Computed values

* strontium nickel tin oxide (SrNi2Sn2O7) (#139): r2SCAN+U magnetic moment 0.00 μB/atom
* silver copper fluoride (AgCuF3) (#127): r²SCAN magnetic moment 0.20 μB/atom
* potassium manganese chloride (K3Mn2Cl9) (#15): r2SCAN+U+rVV10 magnetic moment 0.00 μB/atom
* potassium cerium thorium telluride (K2CeThTe4) (#10): r2SCAN+rVV10 magnetic moment 0.00 μB/atom
* cesium manganese antimonide (CsMnSb) (#129): r2SCAN+rVV10 magnetic moment 0.00 μB/atom
* Fe5Sn intermetallic (#65): r²SCAN magnetic moment 2.18 μB/atom
* potassium strontium protactinium selenide (K2SrPaSe4) (#10): r2SCAN+rVV10 magnetic moment 0.00 μB/atom
* LiMnVF6 (P42nm): r2SCAN+U magnetic moment 0.00 μB/atom
* NaUO3 (R3c): r2SCAN+U magnetic moment 0.00 μB/atom
* potassium protactinium uranium sulfide (K3PaU3S8) (#166): r2SCAN+rVV10 magnetic moment 0.67 μB/atom
* WFeP2 (P63/mmc): r²SCAN magnetic moment 0.00 μB/atom
* copper chloride (Cu2Cl3) (#9): r²SCAN magnetic moment 0.20 μB/atom